Calculated properties

Compound & Space group & Case & Method & Remark & Result \\
\hline
GaAs & F-43m & ordered alloy with B on 1 of 8 Ga sites, cell formula Ga7BAs8, SG F-43m, charge 0, shear plane (111), shear direction [11-2], other σij = 0 & DFT-r2SCAN & - & shear component of the Cauchy stress at an imposed shear strain of 1.4% 0.59 GPa; shear component of the Cauchy stress at an imposed shear strain of 3.5% 1.43 GPa; shear component of the Cauchy stress at an imposed shear strain of 7% 2.68 GPa; shear component of the Cauchy stress at an imposed shear strain of 10.5% 3.75 GPa; shear component of the Cauchy stress at an imposed shear strain of 14% 4.64 GPa; shear component of the Cauchy stress at an imposed shear strain of 17.5% 5.35 GPa \\
cubic Ta & Im-3m & under (110)[001] shear, all other stress components relaxed & RPBE & past the first instability in r2SCAN & shear component of the Cauchy stress at an imposed shear strain of 17.5% 9.94 GPa; shear component of the Cauchy stress at an imposed shear strain of 21% 11.7 GPa; shear component of the Cauchy stress at an imposed shear strain of 24.5% 13.3 GPa; shear component of the Cauchy stress at an imposed shear strain of 28% 14.6 GPa; shear component of the Cauchy stress at an imposed shear strain of 31.5% 14.8 GPa; shear component of the Cauchy stress at an imposed shear strain of 35% 14.5 GPa \\
monoclinic Ga2O3 & C2/m & β-Ga2O3 type, a > c > b, monoclinic angle 104°, pure shear stress on the (100) plane in the [010] direction & DFT-PBEsol & past the first instability in r2SCAN & shear component of the Cauchy stress at an imposed shear strain of 15.8% 13.8 GPa; shear component of the Cauchy stress at an imposed shear strain of 16.6% 14.1 GPa \\
AlN & P63mc & ordered alloy with Si on 1 of 8 Al sites, wurtzite structure, neutral Al7SiN8 cell of symmetry P3m1, in shear on (10-10) along [-12-10], other stresses relaxed & RPBE & - & shear component of the Cauchy stress at an imposed shear strain of 21% 16.0 GPa; shear component of the Cauchy stress at an imposed shear strain of 24.5% 16.7 GPa; shear component of the Cauchy stress at an imposed shear strain of 28% 16.3 GPa \\